(cyclopentadienyl)tris(dimethylamido)hafnium adsorbed on a full inhibitor layer of hexanethiol (bound by HexSH + OH* → C6H13S* + H2O; 4.2 per nm²) on amorphous HfO2 with 6.7 OH per nm² (1.19 nm² cell) was studied in HSE06-D3(BJ)//r2SCAN+rVV10 (remark: not checked against measurements; one patch of a glass that a learned potential made), where its E_ads of the molecule (negative = bound) equals -0.71 eV.
Bis(ethylcyclopentadienyl)ruthenium adsorbed on a full inhibitor layer of benzotriazole (bound by benzotriazole → C6H5N3*; 1.9 per nm²), less one molecule per cell, on Ru(0001) (clean surface) (A = 1.57 nm² per cell) was studied in optB88-vdW//r2SCAN+rVV10 (remark: not checked against measurements), where its E_ads of the molecule (negative = bound) equals -1.23 eV.
Mo(C6H6)2 adsorbed on a full inhibitor layer of (dimethylamino)trimethylsilane (bound by SiMe3(NMe2) + H* → SiC3H9* + C2H7N; 2.8 per nm²) on a-SiO2 with an OH site density of 4.1 sites/nm² (A = 1.45 nm² per cell) was studied in rev-vdW-DF2//r2SCAN+rVV10 (remark: not checked against measurements; a structure isn't fully relaxed; one patch of a glass that a learned potential made; the slab has a lower form), where its E_ads of the molecule (negative = bound) equals -0.52 eV.
Tricarbonyl(cycloheptatriene)molybdenum adsorbed on a full inhibitor layer of acetylacetone (enol) (bound by Hacac + NH2* → C5H7O2* + NH3; 3.4 per nm²), less one molecule per cell, on NH2/NH-terminated amorphous Si3N4 (4.3 NH2/nm², 4.3 NH/nm²) (A = 1.16 nm² per cell) was studied in ωB97M-V//r2SCAN+rVV10 (remark: not checked against measurements; one patch of a glass that a learned potential made; the slab has a lower form), where its E_ads of the molecule (negative = bound) equals -0.86 eV.
Within HSE06-D3(BJ)//r2SCAN+rVV10, MoO2Br2 adsorbed on a full inhibitor layer of acetylacetone (enol) (bound by Hacac + OH* → C5H7O2* + H2O; 3.6 per nm²), less one molecule per cell, on a-Al2O3 with an OH site density of 7.2 sites/nm² (A = 1.11 nm² per cell) (remark: not checked against measurements; one patch of a glass that a learned potential made; the slab has a lower form) is found to have an E_ads of the molecule (negative = bound) of -1.25 eV.
Tetrakis(tert-butoxo)hafnium adsorbed on a full inhibitor layer of acetic acid (bound by AcOH → C2H3O2* + ½ H2; 6.7 per nm²), less one molecule per cell, on Cu(111) (clean surface) (A = 1.48 nm² per cell) was studied in rev-vdW-DF2//r2SCAN+rVV10 (remark: not checked against measurements), where its E_ads of the molecule (negative = bound) equals -0.63 eV.
Within optB88-vdW//r2SCAN+rVV10, WCl5 adsorbed on a full inhibitor layer of butanethiol (bound by BuSH → C4H9S* + ½ H2; 5.6 per nm²), less one molecule per cell, on clean (100) surface of TiN (A = 1.78 nm² per cell) (remark: not checked against measurements; its electronic state is in doubt; the reference layer relaxed to a lower form) is found to have an E_ads of the molecule (negative = bound) of -0.93 eV.
H2 adsorbed on OH-terminated amorphous TiO2 (4.1 groups/nm²) bearing Ru(dmbd)(CO)2* formed from Ru(dmbd)(CO)3 by CO elimination (A = 1.46 nm² per cell) was studied in HSE06-D3(BJ)//r2SCAN+rVV10 (remark: not checked against measurements; one patch of a glass that a learned potential made), where its E_ads of the molecule (negative = bound) equals -0.29 eV.
Within optB88-vdW//r2SCAN+rVV10, H2O adsorbed on a full inhibitor layer of acetylacetone (enol) (bound by Hacac → C5H7O2* + ½ H2; 2.7 per nm²) on W(110) (clean surface) (A = 1.48 nm² per cell) (remark: r2SCAN+rVV10 missed its lab check on layers' densities and losses) is found to have an E_ads of the molecule (negative = bound) of -0.27 eV.
Within ωB97M-V//r2SCAN+rVV10, H2 adsorbed on a-Ta2O5 (4.7 OH/nm²) bearing O-MoF5* from O-H* + MoF6 → O-MoF5* + HF (A = 1.27 nm² per cell) (remark: not checked against measurements; one patch of a glass that a learned potential made; the precursor's own reaction is doubtful; the slab has a lower form) is found to have an E_ads of the molecule (negative = bound) of -0.09 eV.
Within optB88-vdW//r2SCAN+rVV10, tricarbonyl(2,3-dimethylbutadiene)ruthenium adsorbed on m-ZrO2(-111) hydroxylated with 4.5 bridging OH nm⁻² (A = 1.33 nm² per cell) (remark: not checked against measurements) is found to have an E_ads of the molecule (negative = bound) of -1.00 eV.
Within optB88-vdW//r2SCAN+rVV10, tricarbonyl(trimethylenemethane)ruthenium adsorbed on a full inhibitor layer of butylphosphonic acid (bound by BuPO3H2 → PC4H10O3* + ½ H2; 5.9 per nm²), less one molecule per cell, on Mo(110) (clean surface) (A = 1.54 nm² per cell) (remark: not checked against measurements; the reference layer relaxed to a lower form) is found to have an E_ads of the molecule (negative = bound) of -0.55 eV.
Within optB88-vdW//r2SCAN+rVV10, tetrakis(dimethylamido)hafnium adsorbed on a full inhibitor layer of acetic acid (bound by AcOH + OH* → C2H3O2* + H2O; 3.4 per nm²) on amorphous WO3 with 4.1 OH/nm² (model of the native oxide on W) (A = 1.46 nm² per cell) (remark: not checked against measurements; may be too low, as electrons probably enter the slab's coarsely sampled conduction band; one patch of a glass that a learned potential made) is found to have an E_ads of the molecule (negative = bound) of -1.88 eV.